* amorphous SiO2, one N2 molecule: transition-state theory on rev-vdW-DF2 on r2SCAN+rVV10 geometries (remark: not checked against measurements; a learned potential made the glass; uncertain by an order of magnitude or more) log10 of the permeability in mol/(m s Pa) (dilute gas, 25 °C, median over 5 cells) -31.4, log10 of the permeability in mol/(m s Pa) (dilute gas, 200 °C, median over 5 cells) -25.4, log10 of the permeability in mol/(m s Pa) (dilute gas, 400 °C, median over 5 cells) -22.3, log10 of the permeability in mol/(m s Pa) (dilute gas, 900 °C, median over 5 cells) -19.0
* organosilicate glass (SiCOH) with CH3/Si = 2/3 (Si$_{27}$C$_{18}$O$_{45}$H$_{54}$ model), one Ne atom, bottleneck of one cell, d(center–nearest atom) = 1.88 Å in the unperturbed host, guest–host d$_{min}$ = 2.09 Å for Ne···H: transition-state theory on r2SCAN+rVV10 (remark: not checked against measurements; the glass is a bond-switching model; uncertain by an order of magnitude or more; a real film may be far more permeable) log10 of the permeability in mol/(m s Pa) (that cell's, dilute gas, 25 °C) -17.2, log10 of the permeability in mol/(m s Pa) (that cell's, dilute gas, 200 °C) -15.8, log10 of the permeability in mol/(m s Pa) (that cell's, dilute gas, 400 °C) -15.1